Computed values

monoclinic HfO₂, Ba–Sn defect pair (Ba_{Hf}–Sn_{Hf})
functional: HSE06
remark: the host may rearrange around Ba_Hf–Sn_Hf(0); the host may rearrange around Ba_Hf(0)
pairing energy (> 0 is attractive) for neutral pair from neutral constituents: 0.62 eV